DFT results

PBE0-D3(BJ)//ωB97X-D3(BJ) predicts that the gas-phase dissociative ionization e⁻ + WF5(NEt2) → WF5⁺ + NEt2 + 2 e⁻ (remark: not checked against measurements) has a thermodynamic threshold (T = 0 K) of 12.06 eV.

DD-PBE0 on HSE06 geometries gives Al on Ga's site next to interstitial F in InGaZnO4 (P2/m) (Ga and Zn ordered in rows, charge +2, spin 3/2, about C1 symmetry, nucleus: O with 1 Ga at 1.84 Å and 1 Al at 1.96 Å, 3.74 Å from the atom with the most spin) an isotropic hyperfine parameter a for ¹⁷O of -16.3 MHz, an A$_{dip}$(¹⁷O) (A∥ = A$_{iso}$ + 2A_dip) of -34.5 MHz, a ¹⁷O quadrupolar coupling constant C$_{Q}$ of -10.5 MHz and a Voronoi spin population of the atom of 0.658 electrons.

optB88-vdW//rev-vdW-DF2 gives the decomposition of surface-bound SiCl$_{2}$ to surface-bound SiCl and Cl on Mo(110) with 14.3 coadsorbed Si atoms per nm² (simulation cell of 1.12 nm² in the surface plane) (remark: the same calculation in rev-vdW-DF2 missed its lab check on clean surfaces' barriers) a transition-state energy relative to the separately adsorbed products of 0.74 eV, an E$_{TS}$ relative to the gas-phase reactant of -1.17 eV and a change in transition-state energy from the clean surface, with both energies relative to the gas of 1.81 eV.

ωB97M-V/SMD//B3LYP-D4 with no outer waters gives [TeO$_{2}$(OH)]- in aqueous media (TPY-3 geometry, singlet spin state) a highest occupied molecular orbital (HOMO) energy of -9.429 eV, an ε$_{LUMO}$ (orbital may be diffuse) of 0.762 eV, an implicit solvation energy of -328.8 kJ mol⁻¹ and a dipole moment μ about the centre of mass of 6.81 D.

HSE06//r2SCAN+rVV10 predicts that fluorinated α-Al2O3(0001), with 15.3 bridging F per nm², after replacing 4.4 O per nm² by 2 F each (1.37 nm² cell) (remark: a rebuilt layer, which a real surface needn't reach) has an E$_{VBM}$ − E$_{vac}$ of the slab of -10.55 eV and an E$_{CBM}$ − E$_{vac}$ of the slab of -2.55 eV.

PBE0-D3(BJ)/SMD//B3LYP-D4 predicts that the aqueous-phase reaction of Zn(OH)(OSn(OH)$_{3}$)(H$_{2}$O)$_{2}$ with H$_{2}$O to give Sn(OH)$_{4}$ and Zn(OH)$_{2}$(H$_{2}$O)$_{2}$ (un-ionized molecules at 1 M in pure water, without explicit solvation) (remark: checked against only a few measurements) has a Gibbs free energy of reaction at 25 °C of 2.0 kJ mol⁻¹.

ωB97M-V without VV10//ωB97X-D3(BJ) gives gaseous RuH2(CO)2 (name: dicarbonyldihydridoruthenium) a dipole moment of 2.37 D.

PBEsol on r2SCAN geometries predicts that the recoil ejection of SiH from the surface of Si(110) with one chemisorbed hydrogen atom on every atop site (recoil group: whole SiH, direction: outward normal, Si-Si bonds to surface: 3, depth of group's Si below highest atom: 1.22 Å, cell: 1.25 nm², temperature: 0 K) (remark: the same calculation in r2SCAN missed its lab check on differences between elements' cohesive energies) has a frozen-fragment dissociation energy for loss of neutral SiH of 7.33 eV.

rev-vdW-DF2 gives a bilayer of WSSe (S-W-Se from the bottom) on MoSSe (Se-Mo-S from the bottom) midway between AbA BaB and AbA CbC stacking (stacking notation starts at the bottom, capitals mark anions, common in-plane lattice imposed on the layers) (remark: not checked against measurements; sensitive to the choice of valence shells) an energy measured from that of the AbA BaB registry of 19.08 meV per unit cell and a vertical separation between the closest atomic planes of neighboring layers of 3.134 Å.

harmonic transition-state theory on optB88-vdW//rev-vdW-DF2 predicts that the reaction CH3CH* → CH2CH* + H* on Si-terminated ZrSi2(021) (axes c < a < b) (remark: the same calculation in rev-vdW-DF2 missed its lab check on barriers) has a log10(k$_{f}$/s⁻¹) at 200 °C of 7.9, a log10(k$_{f}$/s⁻¹) at 300 °C of 8.7, a log10(k$_{f}$/s⁻¹) at 400 °C of 9.3 and a log10 of the reverse rate constant in s⁻¹ at 300 °C, per site at unit coverages of 5.1.

r2SCAN+rVV10 gives wurtzite AlN alloyed with Mg and Hf at 8.33% and 8.33% of the cation sites, respectively ((0001) film, biaxial strain ε = -3%, one quasi-random cation arrangement in an Al$_{40}$Mg$_{4}$Hf$_{4}$N$_{48}$ cell) (remark: not checked against measurements) a κ$_{⊥}$ (static, perpendicular to c, fixed strain) of 8.01 and a clamped static relative permittivity along the c axis of 9.95.

r2SCAN on r2SCAN+rVV10 geometries predicts that a polar o-phase (Pca21) Hf$_{0.5}$Zr$_{0.5}$O$_{2}$ (110) film with 8 layers of metal ions and vacuum on both sides (c-axis polarization, alternating hafnium and zirconium planes, NH$_{3}$ uptake of 1 per 37 Å² per side) (remark: not checked against measurements) has a surface energy (mean of both faces, relative to the crystal and free NH3 at 0 K) of 1.1 J/m2, an energy with respect to the bulk monoclinic (P21/c) phase and isolated NH$_{3}$ at 0 K of 364.0 meV per cation, an energy of the parent bulk crystal relative to the bulk monoclinic (P21/c) phase of 55.3 meV per cation and an integral adsorption energy per NH$_{3}$, starting from the uncovered film (negative for exothermic uptake) of -1.488 eV.

r2SCAN+rVV10 predicts that an Al atom (in C4H10Al; bonded to 2 C, and to Ge of the surface) of reacted AlEt3 (split into C4H10Al (on Ge) and C2H5 (on Si)) on clean Si$_{0.5}$Ge$_{0.5}$(100)-p(2×2) with buckled dimers (coverage 0.82 × 10¹⁴ cm⁻²) (remark: one random arrangement of the alloy; other products may be lower) has an Al–C bond length of 1.96 Å, an aluminum–germanium bond distance to the surface of 2.45 Å and a height along the surface normal, measured from the adsorbate-free slab's topmost heavy atom of 1.5 Å.

LDA predicts that non-polar orthorhombic (Pbcn) HfO2 with Sc on 6.25% of the cation sites and Nb on 6.25% of the cation sites (stress-free, one quasi-random Hf28Sc2Nb2O64 cell) (remark: not checked against measurements) has an energy difference from the polar Pca2_1 phase, E − E(Pca2_1) of 114.1 meV per formula unit.

r2SCAN+rVV10 gives the reaction Ge (adatom) + Sb (top layer) → Ge (top layer) + Sb (adatom) (an adatom's exchange into the top layer) on clean Sb-terminated Si(001)-(2×1) (2.36 nm² slab cell) (remark: not checked against measurements) an activation energy of 0.84 eV and a ΔE‡_rev of 0.65 eV.

transition-state theory on rev-vdW-DF2//r2SCAN+rVV10 gives the reaction N-H* + MoCl5 → N-MoCl4* + HCl on non-crystalline Si$_{3}$N$_{4}$ with 4.3 surface NH$_{2}$ and 4.3 surface NH per square nanometer (at a gas pressure of 10 Pa, in a 1.16 nm² simulation cell) (remark: this method missed its lab check on sticking probabilities; includes a surface proton's move; its edge-sharing tetrahedra may be unusually reactive; one patch of a glass that a learned potential made; the slab has a lower form) an Arrhenius E$_{a}$ of the reaction from the adsorbed state at 250 °C of 1.39 eV and a log10 of the first-order rate constant for reaction of the adsorbed species, in s⁻¹, at 250 °C of -1.0.

LC-ωPBE-D3(BJ)/SMD//B3LYP-D4 with no outer waters and a literature proton hydration energy predicts that the aqueous equilibrium [ZnCl3(H2O)]⁻ ⇌ [ZnCl3(OH)]²⁻ + H⁺ (remark: the same calculation in ωB97M-V/SMD missed its lab check; the method's mean absolute error on like measurements is 4.1 log units) has a pKa value at 25 °C of 13.9.

r2SCAN+rVV10 gives one Cu atom on suspended single-layer 1H-WSe$_{2}$ containing one W vacancy (as adsorbed, bottom-side approach) a Bader partial charge of copper of 0.49 e, a site-projected moment of Cu (Hirshfeld scheme) of 0.27 μ_B, a spin moment of the whole cell (N↑ − N↓) of 1 μ_B, a distance of closest approach between Cu and Se atoms of 2.40 Å and a distance of closest approach between Cu and W atoms of 2.95 Å.

optB88-vdW//rev-vdW-DF2 predicts that the reaction CH2CH* → CH2C* + H* on Si-terminated TaSi2(10-12) (remark: the same calculation in rev-vdW-DF2 missed its lab check) has an activation barrier relative to the adsorbed reactant of 0.80 eV.

RPBE on r2SCAN+rVV10 geometries predicts that one Li atom on free-standing monolayer h-BN with a single B vacancy whose 3 rim atoms are replaced by O (remark: not checked against measurements) has an activation energy for penetration of the sheet from the site where it lands of 1.05 eV.

LAK + Boltzmann transport with a constant relaxation time predicts that hexagonal NbPbS$_{2}$ (#194) (r2SCAN-relaxed structure) (remark: the same calculation in r2SCAN missed its lab check on Hall coefficients for a constant mean free path; so anisotropic that a polycrystal's value can lie far from the mean) has an ordinary Hall coefficient R$_{0}$ at 295 K in a weak field parallel to a (negative for electron-like carriers) of 2.55 ×10⁻¹⁰ m³/C, an initial slope dρ_H/dB of the ordinary Hall resistivity at 295 K for B ∥ c (negative if electron-like) of 1.56 ×10⁻¹⁰ m³/C and a directional mean of the ordinary Hall coefficient for ω$_{cτ}$ ≪ 1 at 295 K (R$_{H}$ < 0 for electrons) of 2.22 ×10⁻¹⁰ m³/C.

ωB97M-V/SMD//B3LYP-D4 predicts that transition state 3 in the aqueous-phase Ge–O scission of the GeO$_{2}$ model cluster Ge(OH)F$_{2}$-OGe(OH)$_{3}$ by H$_{3}$PO$_{4}$ (3 further explicit waters, etchant at 1 mol/L, associative path; at this point: H transfer) has a WBI(Ge–O_leaving) of 0.51, an IAO charge on the central Ge atom of 1.78 e and an IAO-derived partial atomic charge on the O being displaced of -0.86 e.

HSE06 (relaxed in HSE06) predicts that an interstitial O2 molecule in amorphous In-Ga oxide (In:Ga = 3:1) (at a site beside a void where it rests at charge 0 as a triplet O2 molecule, with O bonded to In at 2.57 Å, and O bonded to In at 2.47 Å, Fermi level at the conduction band minimum, against O2 gas) (remark: a learned potential made the glass; not checked against measurements, and a related check on crystals missed; without dispersion; one site in one model) has an E$_{form}$, charge state 0 of 1.68 eV, an E$_{form}$, charge state -1 of 0.92 eV and an E$_{form}$, charge state -2 of 0.37 eV.

optB88-vdW//rev-vdW-DF2 gives TiF$_{3}$ adsorbed on Al-terminated γ-TiAl(110) (remark: the same calculation in rev-vdW-DF2 missed its lab check on binding energies) a harmonic Gibbs free energy of adsorption at 10 Pa and 200 °C of -1.32 eV, a harmonic Gibbs free energy of adsorption at 10 Pa and 300 °C of -1.04 eV and a harmonic Gibbs free energy of adsorption at 10 Pa and 400 °C of -0.76 eV.